First-principles data

Task: estimate the r2SCAN+U result for the (110) surface of KGe2VO6 (C2/c) (on: cation).
Answer: adsorption energy E_ads of H2O on a surface metal or metalloid cation -0.34 eV, adsorption energy E_ads of NH3 on a surface metal or metalloid cation -0.23 eV and ΔΔE_ads(H2O − NH3) at a metal/metalloid ion site -0.11 eV

Task: estimate the r2SCAN result for the (2 1 1) face of Ge7Ir3 (Im-3m, no. 229).
Answer: γ_surf 0.9 J m⁻²